When SiGe (P3m1) (at 6 GPa) is calculated with HSE06, the theoretical minimum direct band gap is 1.552 eV. When RhBiS (P213) is calculated with HSE06, the theoretical minimum direct band gap is 1.318 eV. We ran HISS on Cd4TaNbN6 (C2) and found that its theoretical minimum direct band gap is 2.643 eV, its Hill-averaged shear modulus G$_{H}$ is 39.51 GPa, its aggregate Young's modulus Y (VRH) is 107.6 GPa, its isotropic Poisson ratio (VRH) is 0.362, its polycrystalline longitudinal sound velocity is 4.873 km s⁻¹ and its v$_{t}$ (polycrystal) is 2.266 km s⁻¹. When In$_{3}$Ga$_{3}$Sb$_{2}$P$_{4}$ (Cm) ((001) biaxial strain, ε = +1.6%) is calculated with HSE06, the theoretical minimum direct band gap is 0.701 eV. When Sb$_{2}$O$_{2}$Se (I4/mmm) is calculated with LDA (VWN) (remark: doubtful: the gap is so narrow that the bands may be crossed or inverted), the theoretical minimum direct band gap is 0.968 eV. When AlBr2 (C2/m) (on the lattice of GaBr2) is calculated with rVV10 (remark: doubtful: it relaxed to a cell whose proportions differ from the given one's by over 8%), the theoretical minimum direct band gap is 3.055 eV. We ran LDA on Ba2HFI2 (P-4m2, tetragonal) and found that its theoretical minimum direct band gap is 3.331 eV. We ran HSE12s on Pb$_{2}$SnS$_{3}$ (Immm) and found that its theoretical minimum direct band gap is 0.262 eV.